Simulation summary

[DFT (LDA)] tetragonal Ag₁₄InSn (space group P4/mmm), neutral O interstitial, 32-atom cell, μ_i = μ_i(pure element) (remark: doubtful: it includes the strain energy of another functional's geometry): defect formation energy = -0.71 eV
[DFT-PBEsol] tetragonal RhCo(100) surface (space group I4₁/amd), 5.4-Å-thick slab: surface energy per unit area = 2.85 J/m²
[DFT (r2SCAN)] monoclinic ordered CdS₀.₅Se₀.₅ (space group Pm), neutral Li interstitial, 24-atom cell, μ_i = μ_i(pure element): defect formation energy = -0.28 eV
[DFT (r2SCAN)] MgCdSTe (space group R3m), (11-20) surface, 6.5 Å film: ionization energy = 5.75 eV
[DFT-PBEsol] L12 TiRh₃, Ti-site Ga, substituted fraction x = 1/8: substitutional energy = 1.30 eV
[DFT (r2SCAN)] orthorhombic ordered Hg₀.₆Zn₀.₄Te (space group F222): unit-cell edge length a = 6.364 Å, unit-cell parameter b = 6.365 Å, cell length c = 32.15 Å
[hybrid DFT (HSE06)] wolframite indium niobate, In-site Li, substituted fraction x = 1/8: calculated widest band gap in the vicinity of the Fermi level = 2.946 eV, calculated energy of the lowest unoccupied state relative to the highest occupied state = 1.939 eV, total spin magnetic moment of the cell = 2 μB, largest single-site spin moment (m_max) = 0.819 μB
[DFT-PBEsol] Sc4HfRu (space group P4/mmm), (110) surface, 6.8 Å film: N(E) within ~0.2 eV of E_F = 1.480 states/eV per atom
[DFT (r2SCAN)] HfTi3C2N2 (space group P4mm), (110) surface, 6.5 Å film: nearest-neighbor distance averaged over all atoms = 2.091 Å, height difference between the highest and lowest nuclei in the film = 4.601 Å, minimum nearest-neighbour distance = 1.986 Å
[optPBE-vdW] monoclinic W₃Si₅C₈ (space group Cm), neutral W-site vacancy (site 2 of 3), supercell of 32 atoms (remark: doubtful: the average over energy may be far from the value at the Fermi level itself, and can even change the other way): N(E) within ~0.4 eV of E_F = 0.192 states/eV per atom
[SG4] Y10In3Te3 (space group P-62m), neutral Te vacancy, 32-atom cell: N(E) within ~0.4 eV of E_F = 0.924 states/eV per atom
[DFT (r2SCAN)] tetragonal Mg₄NbRh₅ (space group P4/mmm): mean atomic volume = 15.1 Å^3/atom